Calculated properties

Q: What does r2SCAN+rVV10 give for wurtzite-structure GaN with 50% of its cation sites occupied by Lu (stress-free, one quasi-random Ga24Lu24N48 cell, uniform polarization reversal through the layered hexagonal structure) (remark: this method missed its lab check; real films switch at far lower fields)?
A: The ideal coercive field from the steepest point of the switching energy profile, forward is 12.0 MV/cm and the ideal coercive field from the steepest point of the switching energy profile, backward is 12.1 MV/cm.

Task: estimate the transition-state theory on r2SCAN+rVV10 result for the reaction C6H15Si* + H2 → C6H16Si + H* at a full inhibitor layer of butyl(dimethylamino)dimethylsilane (bound by SiMe2(nBu)(NMe2) + H* → SiC6H15* + C2H7N; 0.7 per nm²) on SiOCH, modeled as methylated amorphous SiO2 with 2.8 Si-CH3 and 1.4 OH per nm² (1.45 nm² cell, gas at 10 Pa) (remark: this method missed its lab check on layers' densities and losses; one patch of a glass that a learned potential made; the slab may have a lower form).
Answer: Arrhenius parameter E_a for the rate constant from the adsorbed state at 250 °C 2.56 eV, log10 of the pre-exponential factor for the reaction from the adsorbed state in s⁻¹ at 250 °C 8.2, log10(k/s⁻¹) from the adsorbed state at 250 °C -16.4, base-10 logarithm of the reverse rate coefficient in s⁻¹ at 250 °C -1.5, Arrhenius-form activation energy for release of the gaseous product from the surface at 250 °C 0.47 eV and log10 of the frequency factor for desorption of the gaseous product in s⁻¹ at 250 °C 17.5